HSE06 predicts that ruthenium in an interstitial position (Ru_i) in Si (charge 0, spin 1, about Td symmetry, nucleus: Si with 4 Si at 2.33 to 2.35 Å, 4.79 Å from the atom with the most spin, mean of 4 alike) (remark: the isotropic part lacks core polarization) has an isotropic ²⁹Si hyperfine coupling a of 4.84 MHz and an axial ²⁹Si hyperfine coupling b (A∥ = a + 2b) of 0.15 MHz.